Simulation summary

| Crystal | Symmetry | System | Functional | Remark | Result |
|---|---|---|---|---|---|
| reidite (ZrSiO4) | I41/a | +1% biaxial strain in the (100) plane | rigid-ion Morse (force field) | - | energy relative to the unstrained cell 2.926 meV/atom; mean in-plane stress, positive in tension 4.594 GPa |
| Sn2Si3Ge5 | R3m, rhombohedral | uniaxial strain ε = +0.75% along [0001] | GGA-PBE | - | energy relative to the unstrained cell 0.545 meV/atom; uniaxial stress, positive in tension 0.947 GPa |
| CdS | P3m1, trigonal | (0001) in-plane biaxial strain of +3%, no out-of-plane cell relaxation | Stillinger-Weber (force field) | - | energy relative to the unstrained cell 20.37 meV/atom; mean in-plane stress, positive in tension 4.152 GPa |
| Bi5SbSe2Te7 | P3m1, trigonal | ε_biax = +1% in the (0001) plane | GFN1-xTB (tight binding) | - | energy relative to the unstrained cell 1.025 meV/atom; mean in-plane stress, positive in tension 0.566 GPa |
| Ga2TeSe | P-6m2, hexagonal | ε_biax = -1% in the (0001) plane | PET-OMat-S+D3(BJ) (machine-learned potential) | - | energy relative to the unstrained cell 1.652 meV/atom; mean in-plane stress, positive in tension -0.973 GPa |
| LaLuCO | R3m, rhombohedral | uniaxial strain ε = +1.5% along [0001] | SevenNet-0 (machine-learned potential) | - | energy relative to the unstrained cell 1.284 meV/atom; uniaxial stress, positive in tension 1.578 GPa |
| Ga8SnGeO16 | P-1, triclinic | ε_biax = -2% in the (010) plane | MACE-MPA-0+D3(BJ) (machine-learned potential) | - | energy relative to the unstrained cell 7.653 meV/atom; mean in-plane stress, positive in tension -5.380 GPa |
| Zn5S4Se | I-4m2, tetragonal | ε_biax = +1.2% in the (001) plane | PET-OMat-S (machine-learned potential) | - | energy relative to the unstrained cell 1.608 meV/atom; mean in-plane stress, positive in tension 1.007 GPa |
| Hg2MgSTe2 | Imm2 | +1% uniaxial strain along [100] | MACE-MPA-0 (machine-learned potential) | - | energy relative to the unstrained cell 0.461 meV/atom; uniaxial stress, positive in tension 0.454 GPa |
| Hg2SSe | P3m1, trigonal | ε_biax = -3.6% in the (0001) plane | GGA-PBEsol | - | energy relative to the unstrained cell 19.45 meV/atom; mean in-plane stress, positive in tension -3.004 GPa |
| LaBiAl2O6 | R32 | +2% biaxial strain in the (0001) plane | r²SCAN | - | energy relative to the unstrained cell 11.95 meV/atom; mean in-plane stress, positive in tension 8.567 GPa |
| VW3 | Cmmm, orthorhombic | ε_biax = +2.4% in the (010) plane | r²SCAN | doubtful | energy relative to the unstrained cell 22.71 meV/atom |